Calculated properties

Calculations on N on O's site near the interface of amorphous HfO2 on amorphous In3GaZn2O8 (0.5 Å into the amorphous In3GaZn2O8 from interface 1, at a site bonded to 1 Ga + 1 Hf + 1 Zn) with HISS (remark: one site in one model; the glass itself may hold the carrier; includes a wider rearrangement of the stack; the same calculation in HSE06 missed its lab check) yield a Fermi level above the amorphous In₃GaZn₂O₈ VBM at which charge states 0 and -1 have equal formation energy of 2.61 eV.
Calculations on near-interfacial O_i defect in an a-Al₂O₃/a-In₃GaZn₂O₈ stack (6.2 Å into the amorphous In3GaZn2O8 from interface 2, bonded to 1 In + 2 O at charge +2, bonded to 2 In + 1 Zn at charge -2) with DFT-r2SCAN (remark: one site in one model; a metastable level in HSE06; the glass itself may hold the carrier; the same calculation in HSE06 missed its lab check) yield a Fermi level above the amorphous In₃GaZn₂O₈ VBM at which charge states +1 and 0 have equal formation energy of 0.30 eV.